Simulation summary

Within PBEsol, CaIn3Al (I4mm) (at 2 GPa) is found to have a density of electronic states g(E) within roughly 0.2 eV on either side of the Fermi level of 0.266 states/eV per atom. Within r2SCAN, Sc$_{4}$PdAg (No. 65) is found to have a density of electronic states g(E) within roughly 0.2 eV on either side of the Fermi level of 1.503 states/eV per atom. Within AM05, Cu$_{7}$Ge (No. 225) is found to have a density of electronic states g(E) within roughly 0.2 eV on either side of the Fermi level of 0.263 states/eV per atom. Within HSE06, NbPt2 (Immm) (+1.6% biaxial strain in the (001) plane) is found to have a density of electronic states g(E) within roughly 0.2 eV on either side of the Fermi level of 0.458 states/eV per atom, an average electron speed at the Fermi level of 7.395 10⁵ m/s, an E$_{strain}$ of 12.23 meV atom⁻¹ and a mean biaxial stress (tension positive) of 7.614 GPa. SrZn$_{2}$AgGa (No. 107) (constrained to the SrZn$_{2}$InGa lattice) was studied in r2SCAN, where its density of electronic states g(E) within roughly 0.2 eV on either side of the Fermi level equals 0.482 states/eV per atom, its ħω_p (directional average) equals 5.500 eV, its basal-plane Drude plasma energy ħω_p equals 5.543 eV, its Drude plasma energy ħω_p along the c axis equals 5.412 eV, its ρ$_{0λ}$ averaged over transport directions equals 12.60 10⁻¹⁶ Ω m² and its ρλ perpendicular to the c-axis equals 11.49 10⁻¹⁶ Ω m². Cu$_{3}$Cd (No. 221) was studied in WC, where its density of electronic states g(E) within roughly 0.2 eV on either side of the Fermi level equals 0.291 states/eV per atom. Within AM05, Zr3Sn (Pmmn) is found to have a density of electronic states g(E) within roughly 0.2 eV on either side of the Fermi level of 0.844 states/eV per atom. Within r2SCAN+SOC, TiPtAu2 (P4/mmm) is found to have a density of electronic states g(E) within roughly 0.2 eV on either side of the Fermi level of 1.038 states/eV per atom, a largest on-site spin moment of 1.082 μ_B and a maximum absolute site-resolved orbital moment m$_{orb}$ of 0.069 μ_B. Within r2SCAN, NbHf$_{2}$SiC$_{4}$ (No. 156) (constrained to the NbTi$_{2}$SiC$_{4}$ lattice) is found to have a density of electronic states g(E) within roughly 0.2 eV on either side of the Fermi level of 0.345 states/eV per atom. Ag$_{3}$BiSe$_{4}$ (No. 12) was studied in GAM, where its density of electronic states g(E) within roughly 0.2 eV on either side of the Fermi level equals 0.429 states/eV per atom. MgAu$_{2}$Al (No. 225) was studied in SCAN, where its density of electronic states g(E) within roughly 0.2 eV on either side of the Fermi level equals 0.248 states/eV per atom and its average electron speed at the Fermi level equals 13.81 10⁵ m/s. Within optB88-vdW, HfSn2Se6 (C2/m) is found to have a density of electronic states g(E) within roughly 0.2 eV on either side of the Fermi level of 0.161 states/eV per atom.